Simulation summary

r2SCAN+rVV10 gives triclinic BiVMoO7 [P-1] a shear modulus of 41 GPa and a Young's modulus of 103 GPa.
r2SCAN predicts that Bi2HgO2S2 [P-4m2] has a density of 8.69 g/cm³, an energy above competing phases of 16 meV/atom and a cohesive energy of 3.18 eV/atom.
r2SCAN gives the (100) facet of monoclinic Sr4Nb5O15 [C2/m] a surface energy of 1.4 J/m².
r2SCAN predicts that rhombohedral LaAcO2 [R-3m] has a net magnetic moment of 0.0 μB per atom.
the study of adsorption in HSE06 (starting from r2SCAN+rVV10's structures) gives the (102) facet of tetragonal MgBeTe2 [I-42d] (slab: large) an adsorption energy of CO by HSE06 of -0.64 eV.
r2SCAN predicts that BaHfTi5O3N5 [I4/mmm] has a net magnetic moment of 0.0 μB per atom.
r2SCAN predicts that Ta2W6CoAl [P4/mmm] has a density of 16.39 g/cm³, an energy above competing phases of 222 meV/atom, a cohesive energy of 7.17 eV/atom and a states at Fermi level of 0.87 per eV per atom.
r2SCAN+rVV10 gives tetragonal HgAu2SiTe4 [I-42m] a density of 7.74 g/cm³, a cohesive energy of 2.93 eV/atom and a states at Fermi level of 0.021 per eV per atom.
HSE06 gives triclinic Li2CuAlSiS5 [P1] a formation energy of -1.1 eV per atom.
r2SCAN gives the (10-11) facet of Zr3SnC2 MAX phase a surface energy of 1.9 J/m².
r2SCAN predicts that tetragonal CaSc2O [P4/nmm] has a bulk modulus of 70 GPa.
r2SCAN predicts that orthorhombic Cu6Au3BeZn5 [Imm2] has a calculated band gap of 0.0 eV.
PBEsol predicts that the (110) facet of orthorhombic Mg2Ta2Mo3N8 [Cmc21] has a surface energy of 2.5 J/m².
r2SCAN+rVV10 predicts that monoclinic LiZn2InSeS3 [P2/m] has a formation energy of -0.9 eV per atom.
PBEsol predicts that cubic Na6O(SO4)2 [Fm-3m] has a shear modulus of 22 GPa and a Young's modulus of 56 GPa.
r2SCAN+rVV10 gives the (10-2) facet of monoclinic TlGa2(BO3)3 [C2/c] a semilocal ionisation energy of 7.93 eV and a semilocal electron affinity of 4.80 eV.